Computed values

| Crystal | Space group | Theory | Mass per unit volume [g/cm3] | Mean nearest-neighbour (NN) spacing [Å] | Unit-cell edge length a [Å] | c [Å] | Average Al-site bond length (3 nearest neighbors) [Å] |
|---|---|---|---|---|---|---|---|
| TiZnAl intermetallic | P-6m2 | DFT (r2SCAN) | 5.064 | 2.589 | 4.249 | 2.941 | 2.453 |